First-principles data

Calculations on a defect pair of Re replacing Mo and C replacing S (Re_{Mo}–C_{S}) in 2H-MoS₂ (2H polytype, at the measured lattice, charge +1, Cs symmetry, local vibrational mode: the 2nd highest of 3, mainly a stretch of Re-C) with r2SCAN yield a harm. freq. of 625 cm^-1 and a harmonic frequency with ¹³C substituted for ¹²C at the defect C atom of 602 cm^-1.

With r²SCAN+rVV10, we obtain for a top Ga atom (originally bonded to 3 N and 3 F) carrying 2 OCH3 (the surface has 2 F fewer) on GaN(0001) at θ(F) = 0.75 ML with respect to top-layer Ga (1.40 nm² surface cell) (remark: the polar slab has an unscreened field) a Bader charge on Ga of 1.86 e, a Σq_Bader over the ligands of -1.22 e, an outward displacement Δz of the gallium atom of -0.04 Å, a d_min(Ga–surface) of 1.97 Å and a Nb(Ga–surface), remaining of 4.

With LAK with a full core hole on r²SCAN geometries, we obtain for an O atom (neighbours Ga at 1.84 Å (which has 4 O), Ga at 1.92 Å (5 O), Zn at 1.97 Å (4 O)) in amorphous ternary oxide containing gallium and zinc in a mole ratio of 1 to 1 (non-defective cell, melt-quench realization 6, spectrum broadened by 1 eV, photon energies calibrated using the experimental ZnO peak) (remark: such values missed their lab check; a learned potential made the glass) an O K-edge absorption onset at a cross section of 0.25 Mb of 532.40 eV, an O K-edge XAS centroid (528–548 eV) of 538.74 eV, an energy of the 1st of 3 peaks in the oxygen K-edge X-ray absorption spectrum of 534.7 eV, an energy position of oxygen K-edge XANES peak 2 of 3 of 537.7 eV and an energy position of peak 3 of 3 in the O K-edge absorption spectrum of 543.9 eV.

Calculations on the dissociation of adsorbed ZrF₂ into adsorbed ZrF and adsorbed F on the Si-terminated (021) surface of ZrSi₂ (c < a < b setting) with RPBE//rev-vdW-DF2 yield a reaction barrier measured from the adsorbed reactant of 0.68 eV.

Calculations on Ni replacing La (Ni_{La}) in hexagonal La₂O₃ (No. 164) (charge -2, spin 1/2, about C1 symmetry, nucleus: La with 7 O at 2.37 to 2.74 Å and 1 Ni at 3.00 Å, 3.0 Å from the atom with the most spin) with DD-PBE0 on HSE06 geometries yield an atomic spin population (Voronoi partitioning) of -0.007 electrons.

With rev-vdW-DF2, we obtain for the reaction N2O* → N2* + O* on Ru(0001) precovered with 2.0 CH2CHCHCH2 per nm² (1.02 nm² cell) (remark: this method missed its lab check on clean surfaces' barriers; the clean surface's value is doubtful) a TS energy shift, covered minus clean surface, gas-referenced of -0.10 eV.

Calculations on a defect pair of Y replacing Al and Mg replacing Al (Y_{Al}–Mg_{Al}) in sapphire (Al₂O₃) (charge +2, spin 3/2, about C1 symmetry, nucleus: Al with 6 O at 1.83 to 2.00 Å, 1.89 Å from the atom with the most spin) with HSE06 (remark: the isotropic part lacks core polarization) yield an aluminum-27 A-tensor principal value closest to zero of -7.94 MHz, an intermediate-magnitude principal value of the ²⁷Al hyperfine tensor of -8.84 MHz and a largest-magnitude principal component of A(²⁷Al) of -9.21 MHz.

Calculations on a Si vacancy near the nitrided SiO₂/4H-SiC interfaces on both polar faces (1.3 Å into the 4H-SiC from interface 2, the C face, (000-1), of 4H-SiC against nitrided SiO2, at a site bonded to 2 C + 2 N) with HSE06 (remark: one site in one model; a metastable level; the defect moves or rebonds away from this site; includes a wider rearrangement of the stack; not converged with the cell's size; this method missed its lab check) yield an optical transition level for charge +2 → +1 above EV of 4H-SiC of 2.20 eV, a reorganisation energy released in charge state +1 after vertical charge transition from +2 of 0.55 eV, an optical transition level for charge +1 → +2 above EV of 4H-SiC of 1.04 eV, a reorganisation energy released in charge state +2 after vertical charge transition from +1 of 0.61 eV and an offset ΔQ of the potential energy minima in the configuration coordinate diagram, +2/+1 of 1.0 amu^½ Å.

With DD-r²SCAN, we obtain for Os replacing Sn (Os_{Sn}) in rutile SnO₂ (total magnetic moment 1 μB for q = +3 and 0 μB for q = +2) (remark: a lower electronic state was found; such values missed their lab check) a vertical emission energy for radiative electron capture at charge state +3 of 2.62 eV and an E_abs for hole photoemission to the valence band from q = +3 (vertical) of 1.37 eV.

With r2SCAN, we obtain for Mg on B's site next to O on N's site in BN (F-43m) (in its lowest form at each charge) (remark: not checked against measurements) an Ω_rel at q = 0 of 9.6 Å^3, a biaxial strain coefficient of the formation energy, (001) plane, tensile strain positive, charge state q = 0 of -367 meV/%, a dE_f/dε for uniaxial stress ∥ [110] (ε > 0 in tension, q = 0, min. over orientations) of -190 meV/% and a rate of change of the formation energy with uniaxial-stress tensile strain along [110], q = 0, highest value over orientations of -180 meV/%.

Calculations on the ligand transfer Cl* + Ga(CH3)3 → CH3* + GaCl(CH3)2, which hands CH3 to a top Hf atom (originally bonded to 4 O and 3 Cl) on chlorinated monoclinic HfO2(-111), with 9.2 Cl per nm² (1.31 nm² cell) with ωB97M-V//r²SCAN+rVV10 (remark: r2SCAN+rVV10 missed its lab check on barriers; a far lower form of the product probably exists; a lower path may exist; includes the strain of a crowded layer; the saddle may be that of another motion) yield a reverse barrier from the adsorbed products of 1.18 eV.

Calculations on the gas-phase reaction of SnCl₂ with CH₃CH(CH₃)OH giving Sn(CH₃CH(CH₃)O)Cl and HCl with collision-limit rate theory on ωB97M-V//ωB97X-D3(BJ) (remark: this method missed its lab check on rates; no saddle was found, and the real rate may be far lower) yield a decadic logarithm of an upper limit on the reaction rate constant in cm³ per molecule per second at 100 °C in the high-pressure limit of -17.5, a decadic logarithm of an upper limit on the reaction rate constant in cm³ per molecule per second at 200 °C in the high-pressure limit of -16.1, a decadic logarithm of an upper limit on the reaction rate constant in cm³ per molecule per second at 300 °C in the high-pressure limit of -15.2 and a decadic logarithm of an upper limit on the reaction rate constant in cm³ per molecule per second at 400 °C in the high-pressure limit of -14.5.

With r²SCAN+rVV10, we obtain for the band of the skeletal bend at C bonded to three C and Hf (mixed with the skeletal bend at CH bonded to two C and Hf; the higher in wavenumber of 2 such; 3 modes per cell) at the reacting site after the step N-H* + Hf(MeCp)2Me(OMe) → N-Hf(MeCp)2(OMe)* + CH4 on (0001) surface of β-Si₃N₄ bearing 6.0 NH₂ and 6.0 NH per square nanometer (cell area 1.5 nm²) (remark: such values missed their lab check in r2SCAN+rVV10; the product may have lower forms) a minimum harmonic wavenumber among the band's modes of 631 cm^-1 and an upper end of the band's harmonic frequency range of 645 cm^-1.

Calculations on N replacing O, plus added H, near the interface of an amorphous Al₂O₃ layer on amorphous InGaZn₄O₇ (at a depth of 0.3 Å in amorphous Al₂O₃ from interface 1) with HSE06 (remark: one site in one model; includes a wider rearrangement of the stack; an unsure charge correction; not checked against measurements) yield an E_bind (> 0 if bound) relative to interstitial H 6.9 Å into amorphous InGaZn₄O₇, EF at VBM (a-InGaZn₄O₇) of -1.02 eV.

With HSE06, we obtain for Cd replacing Si (Cd_{Si}) in α-quartz SiO₂ (No. 154) (charge -1, spin 1/2, about C1 symmetry, nucleus: Si with 4 O at 1.60 to 1.62 Å, 3.51 Å from the atom with the most spin) an atomic spin population (Voronoi partitioning) of 0.000 electrons.

With r²SCAN+rVV10, we obtain for the reaction N(surface) + 3/2 F2(g) → 3 F(surface) + 1/2 N2(g) on initially bare TaN(100) in its cubic phase, after F-for-N substitution of 7.8 N per nm² at 3 F per N (0.77 nm² surface cell) (remark: not checked against measurements; a rebuilt layer, which a real surface needn't reach; r2SCAN+rVV10's magnetism here may be an artefact; the slab may be too thin; the starting surface has a lower form) a ΔEr averaged over coverage from 0 to this value of -11.70 eV.

Calculations on gaseous W(CO)5(thf) (name: pentacarbonyl(tetrahydrofuran)tungsten) with binary-encounter-Bethe (BEB) theory on G0W0 levels//ωB97X-D3(BJ) (remark: not checked against measurements) yield a σ_max (total electron-impact ionization) of 34.4 Å² and an E(σ_max) for electron-impact ionization of 82 eV.

Calculations on a defect pair of Ti replacing Al and Hf replacing Al (Ti_{Al}–Hf_{Al}) in w-AlN (charge -1, spin 3/2, about C1 symmetry, nucleus: Hf with 4 N at 2.02 to 2.15 Å, part of the defect, 2.75 Å from the atom with the most spin) with HSE06 (remark: hardly checked against measurements for such a metal; the ground state is unsure; the orbital term is left out, and may be large; the isotropic part lacks core polarization) yield a hafnium-177 hyperfine interaction tensor eigenvalue closest to zero of 44.1 MHz, a hafnium-177 hyperfine interaction tensor eigenvalue with the middle absolute value of 44.7 MHz and a principal component of A(¹⁷⁷Hf) with the largest absolute value of 72.7 MHz.

Calculations on Ge replacing S (Ge_{S}) in ordered ZnSe₀.₂₅S₀.₇₅ (No. 215) (ordered phase of the alloy) with G0W0@r²SCAN + r²SCAN relaxation energies (remark: the host's gap may be too narrow; not converged with the cell's size; not checked against measurements) yield a charge-state transition level (2-/-) referenced to the VBM of 2.83 eV.

Calculations on CoSi₂(210) surface (No. 225) (fluorite-type structure, 15.4 Å slab relaxed in a 1×1 cell, cut between atomic planes 0.59 Å apart, Co-terminated on one side and Si-terminated on the other) with r2SCAN (remark: r2SCAN probably overstates the clean faces' magnetism) yield a vacuum work function (on the side cut with Co outermost) of 4.74 eV and a vacuum work function (on the side cut with Si outermost) of 4.96 eV.

Calculations on an O atom (bonded to 1 Ga and 3 Zn; 3.97 Å from the defect) at an O vacancy holding one H (charge +1; as H on metal; the missing O was bonded to 1 In and 3 Zn; nearest metals Zn at 1.9 Å, Zn at 2.3 Å, Zn at 2.5 Å, In at 2.8 Å and Zn at 3.8 Å) in amorphous In-Ga-Zn-O (In:Ga:Zn = 2:1:2) with HSE06 on r²SCAN geometries (remark: such values missed their lab check; a learned potential made the glass) yield a nuclear quadrupole coupling constant C_Q of ¹⁷O of 1.74 MHz.

With rev-vdW-DF2, we obtain for an ordered monolayer of the silanetriol C6H8O3Si (O-H* + R-Si(OH)3 → O-Si(OH)2R* + H2O, R = phenyl) on hydroxylated monoclinic ZrO₂(1̄11) surface carrying 4.5 bridging OH per nm² (remark: not checked against measurements; the silanes aren't cross-linked; a small difference, which magnifies errors; at one density or more, includes a rearrangement of the surface; at one density or more, protons moved, so the layer isn't quite the equation's product) a reaction energy per additional molecule as coverage goes from 2.25 to 4.51 nm⁻² (negative if favourable) of -0.9 eV.

Calculations on the gas-phase reaction CH2CHNCCH2 → CH2CNH + C2H2 with rev-vdW-DF2//PBE0-D3(BJ) (remark: the same calculation in ωB97M-V missed its lab check on main-group barriers) yield a transition-state enthalpy relative to reactants at 298 K, one step of 318.5 kJ mol⁻¹.

With r2SCAN, we obtain for In interstitial in a-TiO₂ (total cell charge +3, mean over cells of the lowest-energy site) (remark: this method missed its lab check; a learned potential made the glass) a distance from In to its nearest neighbor of 2.04 Å.